Relaxed structures from a DFT study of these cases:
- bis(cyclopentadienyl)dihydridomolybdenum adsorbed on amorphous Ta2O5 with 4.7 OH per nm²
- the reaction O-H* + MoCp2H2 → O-MoH(C5H5)2* + H2 (MoCp2H2 = bis(cyclopentadienyl)dihydridomolybdenum) on amorphous Ta2O5 with 4.7 OH per nm²
- the reaction MoCp2H2 → MoH(C5H5)2* + H* (MoCp2H2 = bis(cyclopentadienyl)dihydridomolybdenum) on amorphous Ta2O5 with 4.7 OH per nm²
- the reaction O-H* + MoCp2H2 → O-MoH2(C5H5)* + CpH (MoCp2H2 = bis(cyclopentadienyl)dihydridomolybdenum) on amorphous Ta2O5 with 4.7 OH per nm²

They can include metastable forms and reference structures, such as a clean host or a free molecule. Learned potentials proposed many of the starting structures, and made any amorphous part.

A slab (C10H24MoO66Ta24), relaxed in r2SCAN+rVV10 with the first 49 atoms held:
125
Lattice="11.1278 0 0 -0.443 11.4116 0 0 0 32.5" pbc="T T F"
H 3.724 9.519 6
H 2.882 7.387 6.176
O 2.842 9.295 6.318
O 2.924 6.495 6.567
H 0.595 9.244 6.573
H 1.854 0.684 7.546
O 0.745 9.534 7.479
H 6.773 5.905 7.679
O 9.882 7.999 7.74
O 7.698 6.181 7.752
O 4.599 10.292 7.785
O 2.536 0.328 8.125
O 4.84 5.154 8.054
Ta 2.679 9.712 8.248
Ta 3.183 6.081 8.387
O 7.596 0.341 8.471
O 9.711 10.951 8.577
H 5.228 4.592 8.747
O 1.61 5.16 8.701
O 10.525 2.332 8.774
O 10.202 5.142 8.752
Ta 9.133 6.652 8.841
O 3.209 7.957 8.753
Ta 5.841 0.005 9.033
O 1.934 2.64 8.963
Ta 10.502 9.309 9.037
O 4.866 1.625 9.154
Ta 9.224 1.087 9.33
Ta 0.372 3.85 9.551
O 7.918 2.576 9.663
O 1.227 9.526 9.707
Ta 3.028 1.444 9.814
O 8.508 8.423 9.819
O 3.427 10.754 9.916
O -0.254 7.551 10.128
O 3.652 5.792 10.381
O 8.093 5.994 10.474
O 5.946 4.169 10.618
O 5.814 10.594 10.649
Ta 7.89 4.029 10.814
O 9.86 3.814 10.904
O 9.649 0.663 11.041
O 5.704 8.032 10.97
O 10.435 9.963 11.014
O 1.763 1.004 11.234
O 3.557 2.826 11.165
O 1.224 3.877 11.188
Ta 7.494 7.897 11.373
O 2.809 8.551 11.393
Ta 4.325 4.611 11.552
Ta 0.811 8.416 11.552
Ta 4.356 9.553 11.639
Ta -0.185 11.4 12.2
O 1.236 6.764 12.418
O 7.716 9.406 12.461
O -0.049 2.024 12.552
O 8.009 3.512 12.585
O 3.737 11.186 12.609
Ta 1.956 2.712 12.716
O 10.207 8.1 12.728
O 0.987 9.967 12.731
O 2.911 4.615 12.934
O 5.375 5.49 12.905
Ta 10.047 3.585 12.956
O 9.968 5.428 12.973
O 7.695 6.819 13.009
O 4.85 8.993 13.365
O 1.638 0.879 13.719
O 3.573 2.326 13.706
O 9.751 11.095 13.698
O 0.783 3.915 13.828
Ta 1.752 5.824 14.042
Ta 9.668 6.991 14.081
Ta 8.27 10.11 14.149
Ta 3.477 0.442 14.204
O 6.804 11.305 14.239
Ta 6.501 5.931 14.331
O 3.01 7.195 14.329
O 9.39 3.145 14.73
O 0.153 6.627 14.941
O 8.697 8.45 14.985
O 2.938 10.073 15.025
Ta 4.045 8.549 15.146
O 8.352 5.659 15.166
O 6.309 4.26 15.29
O 5.671 7.222 15.262
O 4.982 0.818 15.434
H 0.589 10.663 15.537
H 10.582 1.401 15.682
O 2.378 5.121 15.759
Ta 8.045 3.748 15.882
H 2.072 4.241 16.032
Ta 6.648 0.293 16.05
H 2.607 1.151 16.107
O 8.102 10.71 16.138
O 5.424 9.747 16.201
O 7.44 2.014 16.353
C 0.222 11.115 16.443
C 10.963 0.848 16.523
H 1.254 2.737 16.648
H 4.396 2.736 16.934
H 3.172 6.974 16.924
O 3.482 7.889 16.871
H 8.457 10.222 16.884
H 5.67 9.342 17.041
Mo 1.776 1.438 17.595
O 8.65 4.238 17.614
C 0.531 10.678 17.748
C 3.798 2.525 17.808
H 9.047 5.094 17.8
C 10.703 1.125 17.902
H 2.607 4.393 18.004
H 1.17 9.842 17.994
O 6.186 11.39 17.989
H 10.048 1.893 18.284
H 4.484 0.482 18.447
C 2.838 3.405 18.369
H 7.073 0.622 18.548
C 3.808 1.311 18.57
C 0.291 0.139 18.658
C 2.214 2.756 19.453
C 2.819 1.467 19.588
H 0.299 0.056 19.734
H 1.425 3.164 20.065
H 2.583 0.737 20.346

A slab (C10H24MoO66Ta24), relaxed in r2SCAN+rVV10 with the first 49 atoms held:
125
Lattice="11.1278 0 0 -0.443 11.4116 0 0 0 32.5" pbc="T T F"
H 3.724 9.519 6
H 2.882 7.387 6.176
O 2.842 9.295 6.318
O 2.924 6.495 6.567
H 0.595 9.244 6.573
H 1.854 0.684 7.546
O 0.745 9.534 7.479
H 6.773 5.905 7.679
O 9.882 7.999 7.74
O 7.698 6.181 7.752
O 4.599 10.292 7.785
O 2.536 0.328 8.125
O 4.84 5.154 8.054
Ta 2.679 9.712 8.248
Ta 3.183 6.081 8.387
O 7.596 0.341 8.471
O 9.711 10.951 8.577
H 5.228 4.592 8.747
O 1.61 5.16 8.701
O 10.525 2.332 8.774
O 10.202 5.142 8.752
Ta 9.133 6.652 8.841
O 3.209 7.957 8.753
Ta 5.841 0.005 9.033
O 1.934 2.64 8.963
Ta 10.502 9.309 9.037
O 4.866 1.625 9.154
Ta 9.224 1.087 9.33
Ta 0.372 3.85 9.551
O 7.918 2.576 9.663
O 1.227 9.526 9.707
Ta 3.028 1.444 9.814
O 8.508 8.423 9.819
O 3.427 10.754 9.916
O -0.254 7.551 10.128
O 3.652 5.792 10.381
O 8.093 5.994 10.474
O 5.946 4.169 10.618
O 5.814 10.594 10.649
Ta 7.89 4.029 10.814
O 9.86 3.814 10.904
O 9.649 0.663 11.041
O 5.704 8.032 10.97
O 10.435 9.963 11.014
O 1.763 1.004 11.234
O 3.557 2.826 11.165
O 1.224 3.877 11.188
Ta 7.494 7.897 11.373
O 2.809 8.551 11.393
Ta 4.321 4.611 11.553
Ta 0.812 8.42 11.556
Ta 4.357 9.556 11.626
Ta -0.203 11.406 12.203
O -0.051 2.034 12.539
O 1.242 6.788 12.455
O 7.716 9.41 12.454
O 8.011 3.521 12.594
O 3.711 11.167 12.597
Ta 1.96 2.697 12.713
O 10.19 8.091 12.715
O 0.97 9.966 12.741
O 5.375 5.489 12.899
Ta 10.037 3.58 12.968
O 2.919 4.588 12.95
O 9.991 5.42 12.998
O 7.695 6.809 13.003
O 4.899 9.004 13.338
O 1.602 0.866 13.715
O 3.555 2.28 13.715
O 9.716 11.112 13.692
O 0.795 3.898 13.85
Ta 1.708 5.778 14.046
Ta 9.656 7.008 14.086
Ta 8.227 10.132 14.145
Ta 3.428 0.384 14.201
O 3.066 7.147 14.221
O 6.77 11.314 14.232
Ta 6.507 5.911 14.323
O 9.417 3.124 14.75
O 0.144 6.669 14.939
O 8.659 8.459 14.971
O 2.94 9.998 14.959
Ta 4.041 8.477 15.056
O 8.352 5.64 15.156
O 6.306 4.24 15.271
O 5.688 7.198 15.282
H 0.512 10.446 15.324
O 4.924 0.782 15.437
O 2.329 5.281 15.79
Ta 8.047 3.745 15.873
H 2.477 0.9 16.038
H 10.555 1.142 16.005
Ta 6.59 0.302 16.058
O 5.462 9.676 16.111
O 8.015 10.687 16.161
O 7.423 2.005 16.298
C 0.223 10.72 16.325
H 2.715 5.921 16.407
H 6.149 9.078 16.43
H 3.661 3.023 16.488
C 11.014 0.446 16.688
O 3.399 7.842 16.805
H 8.482 10.294 16.904
H 1.201 3.713 17.205
C 3.185 2.748 17.418
H 1.2 9.123 17.5
C 0.59 10.012 17.49
Mo 1.886 0.795 17.647
O 8.588 4.213 17.63
H 3.492 8.359 17.608
C 1.863 3.092 17.787
H 2.724 11.108 17.771
O 6.433 0.109 17.987
C 10.879 0.403 18.116
H 4.736 1.51 18.426
C 3.747 1.94 18.436
H 8.39 3.681 18.404
H 5.494 10.791 18.364
C 0.038 10.68 18.614
H 10.298 1.088 18.712
C 1.614 2.507 19.068
C 2.78 1.782 19.475
H 0.712 2.622 19.646
H 0.121 10.368 19.643
H 2.932 1.272 20.412

A slab (C10H24MoO66Ta24), relaxed in r2SCAN+rVV10 with the first 49 atoms held:
125
Lattice="11.1278 0 0 -0.443 11.4116 0 0 0 32.5" pbc="T T F"
H 3.724 9.519 6
H 2.882 7.387 6.176
O 2.842 9.295 6.318
O 2.924 6.495 6.567
H 0.595 9.244 6.573
H 1.854 0.684 7.546
O 0.745 9.534 7.479
H 6.773 5.905 7.679
O 9.882 7.999 7.74
O 7.698 6.181 7.752
O 4.599 10.292 7.785
O 2.536 0.328 8.125
O 4.84 5.154 8.054
Ta 2.679 9.712 8.248
Ta 3.183 6.081 8.387
O 7.596 0.341 8.471
O 9.711 10.951 8.577
H 5.228 4.592 8.747
O 1.61 5.16 8.701
O 10.525 2.332 8.774
O 10.202 5.142 8.752
Ta 9.133 6.652 8.841
O 3.209 7.957 8.753
Ta 5.841 0.005 9.033
O 1.934 2.64 8.963
Ta 10.502 9.309 9.037
O 4.866 1.625 9.154
Ta 9.224 1.087 9.33
Ta 0.372 3.85 9.551
O 7.918 2.576 9.663
O 1.227 9.526 9.707
Ta 3.028 1.444 9.814
O 8.508 8.423 9.819
O 3.427 10.754 9.916
O -0.254 7.551 10.128
O 3.652 5.792 10.381
O 8.093 5.994 10.474
O 5.946 4.169 10.618
O 5.814 10.594 10.649
Ta 7.89 4.029 10.814
O 9.86 3.814 10.904
O 9.649 0.663 11.041
O 5.704 8.032 10.97
O 10.435 9.963 11.014
O 1.763 1.004 11.234
O 3.557 2.826 11.165
O 1.224 3.877 11.188
Ta 7.494 7.897 11.373
O 2.809 8.551 11.393
Ta 0.82 8.417 11.546
Ta 4.327 4.611 11.555
Ta 4.377 9.518 11.612
Ta -0.207 11.4 12.214
O 1.241 6.736 12.385
O 7.744 9.404 12.455
O 3.767 11.217 12.51
O -0.054 2.026 12.558
O 8.008 3.518 12.586
Ta 1.944 2.715 12.712
O 0.999 9.981 12.72
O 10.254 8.101 12.756
O 5.387 5.475 12.916
Ta 10.048 3.604 12.957
O 2.919 4.605 12.952
O 9.962 5.448 12.983
O 7.707 6.832 13.008
O 4.819 9.01 13.343
O 1.623 0.868 13.73
O 3.543 2.302 13.713
O 9.693 11.119 13.695
O 0.776 3.923 13.816
Ta 1.742 5.843 14.024
Ta 3.467 0.374 14.079
Ta 9.667 7.01 14.097
O 3.006 7.241 14.213
Ta 8.195 10.149 14.173
O 6.62 11.178 14.218
Ta 6.493 5.964 14.347
O 9.401 3.179 14.733
O 0.173 6.617 14.95
O 8.655 8.479 14.963
O 2.891 10.087 15.026
Ta 3.994 8.551 15.145
O 8.355 5.686 15.158
O 5.649 7.27 15.254
O 4.816 0.803 15.442
O 6.286 4.378 15.4
H 10.794 1.499 15.453
O 2.451 5.148 15.731
H 3.2 4.545 15.794
Ta 8.064 3.79 15.892
Ta 6.527 0.353 16.029
O 7.339 2.047 16.122
C 0.379 1.278 16.227
O 5.416 9.702 16.18
O 8.019 10.832 16.156
H -0.063 10.455 16.274
H 6.091 9.116 16.546
C 0.278 11.391 16.69
H 1.088 3.303 16.81
H 2.995 6.912 16.803
O 3.351 7.815 16.788
H 8.687 11.095 16.823
C 1.129 2.234 16.952
H 9.549 1.376 17.555
O 8.692 4.098 17.622
C 1.704 0.144 17.716
O 6.315 0.236 17.946
C 1.951 1.544 17.889
H 9.347 3.488 18.036
H 1.765 10.753 18.231
H 5.483 10.879 18.37
Mo 10.925 1.065 18.475
H 2.669 1.995 18.555
H 10.719 2.735 18.694
H 8.911 9.953 19.004
H 8.037 0.844 19.414
C 9.302 10.827 19.501
C 9.033 0.622 19.765
H 0.23 10.201 20.131
C 10.59 10.958 20.115
C 9.864 1.476 20.528
C -0.019 0.831 20.744
H 9.604 2.467 20.862
H 0.809 1.225 21.31

A slab (C10H24MoO66Ta24), relaxed in r2SCAN+rVV10 with the first 49 atoms held:
125
Lattice="11.1278 0 0 -0.443 11.4116 0 0 0 32.5" pbc="T T F"
H 3.724 9.519 6
H 2.882 7.387 6.176
O 2.842 9.295 6.318
O 2.924 6.495 6.567
H 0.595 9.244 6.573
H 1.854 0.684 7.546
O 0.745 9.534 7.479
H 6.773 5.905 7.679
O 9.882 7.999 7.74
O 7.698 6.181 7.752
O 4.599 10.292 7.785
O 2.536 0.328 8.125
O 4.84 5.154 8.054
Ta 2.679 9.712 8.248
Ta 3.183 6.081 8.387
O 7.596 0.341 8.471
O 9.711 10.951 8.577
H 5.228 4.592 8.747
O 1.61 5.16 8.701
O 10.525 2.332 8.774
O 10.202 5.142 8.752
Ta 9.133 6.652 8.841
O 3.209 7.957 8.753
Ta 5.841 0.005 9.033
O 1.934 2.64 8.963
Ta 10.502 9.309 9.037
O 4.866 1.625 9.154
Ta 9.224 1.087 9.33
Ta 0.372 3.85 9.551
O 7.918 2.576 9.663
O 1.227 9.526 9.707
Ta 3.028 1.444 9.814
O 8.508 8.423 9.819
O 3.427 10.754 9.916
O -0.254 7.551 10.128
O 3.652 5.792 10.381
O 8.093 5.994 10.474
O 5.946 4.169 10.618
O 5.814 10.594 10.649
Ta 7.89 4.029 10.814
O 9.86 3.814 10.904
O 9.649 0.663 11.041
O 5.704 8.032 10.97
O 10.435 9.963 11.014
O 1.763 1.004 11.234
O 3.557 2.826 11.165
O 1.224 3.877 11.188
Ta 7.494 7.897 11.373
O 2.809 8.551 11.393
Ta 0.808 8.428 11.55
Ta 4.324 4.61 11.553
Ta 4.378 9.511 11.599
Ta -0.207 11.409 12.211
O 1.231 6.759 12.423
O 7.718 9.411 12.454
O 3.764 11.181 12.506
O -0.044 2.04 12.566
O 8.004 3.508 12.587
Ta 1.954 2.717 12.711
O 10.219 8.1 12.733
O 1.004 9.992 12.711
O 5.37 5.516 12.884
Ta 10.023 3.594 12.982
O 2.924 4.591 12.972
O 9.958 5.433 13
O 7.693 6.829 13
O 4.85 8.996 13.344
O 3.591 2.255 13.643
O 9.717 11.114 13.694
O 1.62 0.878 13.766
O 0.787 3.927 13.851
Ta 1.69 5.808 14.02
Ta 3.464 0.359 14.068
Ta 9.634 7.025 14.095
Ta 8.203 10.169 14.149
O 6.728 11.327 14.213
Ta 6.482 5.95 14.327
O 2.99 7.189 14.264
O 9.382 3.191 14.763
O 0.126 6.656 14.939
O 8.635 8.492 14.966
O 2.865 10.049 15.003
Ta 3.992 8.538 15.085
O 8.321 5.69 15.158
O 6.272 4.299 15.282
O 5.634 7.221 15.276
O 4.824 0.75 15.435
H 0.672 2.075 15.624
H 3.504 3.16 15.902
Ta 8.006 3.783 15.898
O 2.317 5.277 15.861
Ta 6.535 0.334 16.045
O 5.482 9.689 16.052
O 7.351 2.032 16.206
O 8.02 10.78 16.155
H 2.632 6.072 16.33
H 6.151 9.081 16.388
H 3.808 2.661 16.55
C 0.852 2.35 16.649
O 3.475 7.872 16.829
H 10.909 4.296 16.866
H 8.429 10.35 16.91
H 4.85 5.272 17.227
C 0.296 3.469 17.335
H 2.124 0.673 17.444
Mo 2.581 3.647 17.388
C 1.611 1.608 17.616
H 3.98 7.539 17.574
O 8.412 4.254 17.666
O 6.344 0.153 17.941
C 4.249 4.835 18.016
H 9.069 3.851 18.244
H 5.497 10.852 18.439
H 5.308 2.928 18.504
H 2.691 6.386 18.536
C 0.638 3.383 18.713
C 4.5 3.61 18.739
C 3.154 5.432 18.754
C 1.454 2.246 18.886
H 0.389 4.102 19.481
H 1.903 1.931 19.814
C 3.951 3.761 20.089
C 3.15 4.855 20.102
H 4.097 3.054 20.895
H 2.516 5.187 20.912

A slab (C10H24MoO66Ta24), relaxed in r2SCAN+rVV10 with the first 49 atoms held:
125
Lattice="11.1278 0 0 -0.443 11.4116 0 0 0 32.5" pbc="T T F"
H 3.724 9.519 6
H 2.882 7.387 6.176
O 2.842 9.295 6.318
O 2.924 6.495 6.567
H 0.595 9.244 6.573
H 1.854 0.684 7.546
O 0.745 9.534 7.479
H 6.773 5.905 7.679
O 9.882 7.999 7.74
O 7.698 6.181 7.752
O 4.599 10.292 7.785
O 2.536 0.328 8.125
O 4.84 5.154 8.054
Ta 2.679 9.712 8.248
Ta 3.183 6.081 8.387
O 7.596 0.341 8.471
O 9.711 10.951 8.577
H 5.228 4.592 8.747
O 1.61 5.16 8.701
O 10.525 2.332 8.774
O 10.202 5.142 8.752
Ta 9.133 6.652 8.841
O 3.209 7.957 8.753
Ta 5.841 0.005 9.033
O 1.934 2.64 8.963
Ta 10.502 9.309 9.037
O 4.866 1.625 9.154
Ta 9.224 1.087 9.33
Ta 0.372 3.85 9.551
O 7.918 2.576 9.663
O 1.227 9.526 9.707
Ta 3.028 1.444 9.814
O 8.508 8.423 9.819
O 3.427 10.754 9.916
O -0.254 7.551 10.128
O 3.652 5.792 10.381
O 8.093 5.994 10.474
O 5.946 4.169 10.618
O 5.814 10.594 10.649
Ta 7.89 4.029 10.814
O 9.86 3.814 10.904
O 9.649 0.663 11.041
O 5.704 8.032 10.97
O 10.435 9.963 11.014
O 1.763 1.004 11.234
O 3.557 2.826 11.165
O 1.224 3.877 11.188
Ta 7.494 7.897 11.373
O 2.809 8.551 11.393
Ta 4.328 4.609 11.55
Ta 0.815 8.438 11.541
Ta 4.366 9.545 11.632
Ta 0.232 -0.001 12.215
O 1.22 6.764 12.405
O -0.052 2.037 12.54
O 7.717 9.406 12.464
O 8.014 3.528 12.593
O 3.712 11.17 12.589
Ta 1.953 2.701 12.717
O 10.209 8.1 12.717
O 0.972 9.972 12.741
O 5.39 5.474 12.901
Ta 10.05 3.596 12.965
O 2.929 4.585 12.954
O 9.982 5.433 12.982
O 7.706 6.814 13.002
O 4.894 8.986 13.326
O 1.59 0.863 13.717
O 3.538 2.277 13.728
O 9.703 11.109 13.705
O 0.801 3.919 13.847
Ta 1.766 5.844 13.993
Ta 9.671 7.013 14.081
O 3.134 7.125 14.142
Ta 3.42 0.368 14.186
Ta 8.209 10.131 14.158
O 6.753 11.309 14.25
Ta 6.526 5.909 14.322
O 9.419 3.125 14.741
O 0.17 6.663 14.918
O 8.68 8.462 14.977
O 2.955 9.987 14.961
Ta 4.061 8.477 15.104
O 8.368 5.646 15.161
O 6.331 4.238 15.277
O 5.722 7.204 15.277
O 4.911 0.793 15.419
H 0.578 10.227 15.394
O 2.375 5.385 15.822
Ta 8.063 3.728 15.88
H 2.41 0.77 16.016
Ta 6.562 0.318 16.083
O 5.431 9.674 16.123
H 10.437 0.724 16.182
O 7.954 10.654 16.193
O 7.446 1.993 16.332
H 3.45 2.954 16.265
C 0.329 10.466 16.416
H 1.852 4.884 16.453
H 6.095 9.104 16.528
H 3.016 6.824 16.647
O 3.367 7.742 16.724
C 11.007 0.08 16.831
H 0.832 3.329 16.817
H 8.425 10.255 16.929
C 2.964 2.739 17.204
C 1.586 2.951 17.496
H 1.635 9.067 17.534
Mo 1.876 0.715 17.64
O 8.705 4.224 17.595
C 0.889 9.848 17.557
H 8.912 5.129 17.843
H 2.852 11.223 17.791
O 6.282 0.125 17.982
C 10.978 0.049 18.266
C 3.579 2.157 18.335
H 5.2 10.907 18.328
H 4.612 1.852 18.398
C 0.328 10.454 18.717
C 1.368 2.519 18.845
H 10.35 0.662 18.893
C 2.603 2.009 19.362
H 0.438 2.596 19.384
H 0.524 10.171 19.738
H 2.783 1.643 20.36

A slab (C10H24MoO66Ta24), relaxed in r2SCAN+rVV10 with the first 49 atoms held:
125
Lattice="11.1278 0 0 -0.443 11.4116 0 0 0 32.5" pbc="T T F"
H 3.724 9.519 6
H 2.882 7.387 6.176
O 2.842 9.295 6.318
O 2.924 6.495 6.567
H 0.595 9.244 6.573
H 1.854 0.684 7.546
O 0.745 9.534 7.479
H 6.773 5.905 7.679
O 9.882 7.999 7.74
O 7.698 6.181 7.752
O 4.599 10.292 7.785
O 2.536 0.328 8.125
O 4.84 5.154 8.054
Ta 2.679 9.712 8.248
Ta 3.183 6.081 8.387
O 7.596 0.341 8.471
O 9.711 10.951 8.577
H 5.228 4.592 8.747
O 1.61 5.16 8.701
O 10.525 2.332 8.774
O 10.202 5.142 8.752
Ta 9.133 6.652 8.841
O 3.209 7.957 8.753
Ta 5.841 0.005 9.033
O 1.934 2.64 8.963
Ta 10.502 9.309 9.037
O 4.866 1.625 9.154
Ta 9.224 1.087 9.33
Ta 0.372 3.85 9.551
O 7.918 2.576 9.663
O 1.227 9.526 9.707
Ta 3.028 1.444 9.814
O 8.508 8.423 9.819
O 3.427 10.754 9.916
O -0.254 7.551 10.128
O 3.652 5.792 10.381
O 8.093 5.994 10.474
O 5.946 4.169 10.618
O 5.814 10.594 10.649
Ta 7.89 4.029 10.814
O 9.86 3.814 10.904
O 9.649 0.663 11.041
O 5.704 8.032 10.97
O 10.435 9.963 11.014
O 1.763 1.004 11.234
O 3.557 2.826 11.165
O 1.224 3.877 11.188
Ta 7.494 7.897 11.373
O 2.809 8.551 11.393
Ta 0.808 8.421 11.545
Ta 4.326 4.609 11.555
Ta 4.373 9.517 11.615
Ta -0.198 11.398 12.211
O 1.216 6.763 12.398
O 7.698 9.42 12.452
O 3.766 11.206 12.536
O -0.037 2.025 12.566
O 8.015 3.51 12.585
Ta 1.954 2.72 12.722
O 10.181 8.101 12.691
O 0.986 9.975 12.732
O 2.913 4.603 12.944
O 5.38 5.454 12.928
Ta 10.052 3.6 12.953
O 9.963 5.437 12.986
O 7.676 6.827 13.002
O 4.816 8.993 13.344
O 3.581 2.301 13.683
O 9.704 11.115 13.69
O 1.639 0.871 13.77
O 0.785 3.927 13.83
Ta 1.747 5.845 14.024
Ta 3.488 0.4 14.105
Ta 9.653 7.027 14.075
Ta 8.198 10.156 14.144
O 3.07 7.153 14.234
O 6.697 11.3 14.238
Ta 6.488 5.945 14.355
O 9.401 3.16 14.736
O 0.154 6.698 14.903
O 8.651 8.493 14.956
O 2.916 10.079 15.023
O 8.362 5.686 15.136
Ta 4.01 8.538 15.151
O 5.67 7.262 15.275
O 6.32 4.352 15.409
O 4.838 0.812 15.491
H 10.993 0.985 15.672
O 2.279 5.233 15.807
Ta 8.105 3.802 15.902
Ta 6.559 0.371 16.055
O 5.432 9.698 16.132
O 8.003 10.756 16.15
O 7.384 2.056 16.236
H 1.838 4.467 16.209
H 6.133 9.106 16.433
H 1.656 2.498 16.452
C 0.03 0.754 16.711
H 1.392 10.829 16.657
H 2.959 6.909 16.782
O 3.33 7.809 16.778
H 8.49 10.419 16.906
H 3.828 3.593 16.978
C 0.661 11.378 17.23
O 8.814 4.187 17.594
H 9.441 1.752 17.726
C 10.345 1.171 17.795
H 0.298 3.367 17.841
C 3.401 3.267 17.914
H 9.732 3.976 17.856
O 6.409 0.145 17.964
Mo 1.38 2.061 18.063
H 4.295 1.251 18.178
H 5.672 10.749 18.389
C 3.634 2.022 18.538
H 2.101 4.982 18.481
C 2.479 3.998 18.709
C 0.498 11.345 18.651
C 10.902 0.685 19
H 1.132 10.808 19.339
C 2.864 1.993 19.744
C 2.138 3.219 19.856
H 10.502 0.84 19.989
H 2.854 1.189 20.463
H 1.513 3.533 20.676

A slab (C10H22MoO66Ta24), relaxed in r2SCAN+rVV10 with the first 49 atoms held:
123
Lattice="11.1278 0 0 -0.443 11.4116 0 0 0 32.5" pbc="T T F"
H 3.724 9.519 6
H 2.882 7.387 6.176
O 2.842 9.295 6.318
O 2.924 6.495 6.567
H 0.595 9.244 6.573
H 1.854 0.684 7.546
O 0.745 9.534 7.479
H 6.773 5.905 7.679
O 9.882 7.999 7.74
O 7.698 6.181 7.752
O 4.599 10.291 7.785
O 2.536 0.328 8.125
O 4.84 5.154 8.054
Ta 2.679 9.712 8.248
Ta 3.183 6.081 8.387
O 7.596 0.341 8.471
O 9.711 10.951 8.577
H 5.228 4.593 8.747
O 1.61 5.16 8.701
O 10.525 2.332 8.774
O 10.202 5.142 8.752
Ta 9.133 6.652 8.841
O 3.209 7.957 8.753
Ta 5.841 0.005 9.033
O 1.934 2.64 8.963
Ta 10.502 9.309 9.037
O 4.866 1.625 9.154
Ta 9.224 1.087 9.33
Ta 0.371 3.85 9.551
O 7.918 2.576 9.663
O 1.227 9.525 9.707
Ta 3.028 1.444 9.814
O 8.508 8.423 9.819
O 3.427 10.754 9.916
O -0.254 7.551 10.129
O 3.652 5.793 10.381
O 8.093 5.995 10.474
O 5.946 4.169 10.618
O 5.814 10.594 10.649
Ta 7.89 4.029 10.814
O 9.86 3.814 10.904
O 9.649 0.663 11.041
O 5.704 8.032 10.97
O 10.435 9.963 11.014
O 1.763 1.004 11.234
O 3.557 2.826 11.165
O 1.224 3.877 11.188
Ta 7.494 7.897 11.373
O 2.809 8.551 11.393
Ta 0.81 8.432 11.543
Ta 4.328 4.615 11.55
Ta 4.379 9.509 11.612
Ta -0.209 11.41 12.213
O 1.224 6.768 12.419
O 7.698 9.415 12.464
O 3.76 11.194 12.516
O -0.049 2.036 12.564
O 8.006 3.503 12.586
Ta 1.948 2.72 12.716
O 10.201 8.1 12.701
O 0.993 9.987 12.722
O 5.359 5.564 12.856
Ta 10.02 3.583 13.002
O 2.923 4.593 12.958
O 9.963 5.424 12.994
O 7.703 6.824 12.989
O 4.821 8.99 13.346
O 3.562 2.268 13.676
O 9.697 11.115 13.691
O 1.61 0.867 13.771
O 0.795 3.922 13.85
Ta 1.739 5.83 14.018
Ta 3.453 0.358 14.079
Ta 9.648 7.018 14.067
O 3.073 7.134 14.244
Ta 8.19 10.168 14.151
O 6.696 11.321 14.235
Ta 6.473 5.951 14.313
O 9.4 3.195 14.782
O 0.138 6.662 14.921
O 8.661 8.501 14.957
O 2.895 10.047 15.011
Ta 4.006 8.519 15.148
O 6.275 4.302 15.214
O 8.325 5.721 15.155
O 5.68 7.26 15.281
O 4.79 0.788 15.473
O 2.314 5.274 15.841
Ta 8.039 3.835 15.931
Ta 6.517 0.385 16.041
O 5.402 9.707 16.142
O 7.979 10.76 16.167
O 7.306 2.067 16.254
H 1.803 4.596 16.293
H 6.107 9.13 16.458
H 2.992 6.878 16.753
H 7.628 7.558 16.827
O 3.369 7.778 16.796
H 8.372 10.319 16.923
H 6.589 5.451 17.382
O 8.689 4.174 17.6
H 9.92 6.511 17.622
H 5.222 3.468 17.723
C 7.883 7.343 17.852
O 6.351 0.161 17.965
C 9.121 6.818 18.281
H 5.439 10.809 18.308
C 5.687 3.718 18.665
H 7.28 2.193 18.828
Mo 7.391 5.284 18.833
C 7.041 7.501 18.995
H 6.043 7.911 18.993
C 6.757 3.022 19.276
H 4.489 5.481 19.357
C 5.316 4.808 19.518
C 9.09 6.623 19.679
C 7.8 7.066 20.13
H 9.899 6.258 20.291
C 7.097 3.657 20.483
C 6.19 4.761 20.649
H 7.873 3.352 21.166
H 7.486 7.122 21.158
H 6.132 5.398 21.515
